Computed values

Within DFT-LDA, Ta3Ti2CN4 [P-6m2] is found to have a net spin moment of 0.00 μB per atom.